DFT results

We ran r2SCAN+rVV10 on hexagonal Bi3La5Br [P63/mcm] and found that its bulk resistivity times mean free path along the axis where the product is largest is 61.5 ×10⁻¹⁶ Ω m².

When ZrRhZn [Cmcm] is calculated with r²SCAN, the bulk resistivity times mean free path along the axis where the product is largest is 20.4 ×10⁻¹⁶ Ω m².

We ran r²SCAN on Ca10Sb4O3 [I4/mmm] and found that its bulk resistivity times mean free path along the axis where the product is largest is 273 ×10⁻¹⁶ Ω m².

When monoclinic Ru3Zr2Si4 [C2/c] is calculated with r²SCAN, the bulk resistivity times mean free path along the axis where the product is largest is 81.5 ×10⁻¹⁶ Ω m².

We ran r²SCAN on tetragonal CoFeLa2Si2 [P-4m2] and found that its bulk resistivity times mean free path along the axis where the product is largest is 32.9 ×10⁻¹⁶ Ω m² and its degree of spin polarization of the current is -4 %.

When monoclinic Al11MnSr [C2/m] is calculated with r²SCAN, the bulk resistivity times mean free path along the axis where the product is largest is 35.0 ×10⁻¹⁶ Ω m².

When monoclinic Au7Mn3 [C2/m] is calculated with r²SCAN, the bulk resistivity times mean free path along the axis where the product is largest is 20.1 ×10⁻¹⁶ Ω m².

We ran r²SCAN on orthorhombic Zn2AuAg4 [Pbam] and found that its bulk resistivity times mean free path along the axis where the product is largest is 13.5 ×10⁻¹⁶ Ω m².

When hexagonal Zr6GeTe2 [P-62m] is calculated with r²SCAN, the bulk resistivity times mean free path along the axis where the product is largest is 31.4 ×10⁻¹⁶ Ω m² and the degree of spin polarization of the current is -6 %.

When YNiC2 [Amm2] is calculated with r²SCAN, the bulk resistivity times mean free path along the axis where the product is largest is 61.2 ×10⁻¹⁶ Ω m².

We ran r²SCAN on tetragonal AlTh3C3 [P4/mmm] and found that its bulk resistivity times mean free path along the axis where the product is largest is 32.2 ×10⁻¹⁶ Ω m².

We ran r²SCAN on CaNi2P4 [Fddd] and found that its bulk resistivity times mean free path along the axis where the product is largest is 33.3 ×10⁻¹⁶ Ω m².

We ran r²SCAN on tetragonal Zn4Fe5 [I4/mmm] and found that its bulk resistivity times mean free path along the axis where the product is largest is 11.6 ×10⁻¹⁶ Ω m² and its degree of spin polarization of the current is 70 %.

We ran r²SCAN on trigonal Pt2Ca3 [P-3m1] and found that its bulk resistivity times mean free path along the axis where the product is largest is 28.6 ×10⁻¹⁶ Ω m².

When tetragonal Zn4Au2Sr [P42/mnm] is calculated with r²SCAN, the bulk resistivity times mean free path along the axis where the product is largest is 15.2 ×10⁻¹⁶ Ω m².

We ran r2SCAN+rVV10 on trigonal YbSr2S3 [P-3m1] and found that its bulk resistivity times mean free path along the axis where the product is largest is 205 ×10⁻¹⁶ Ω m².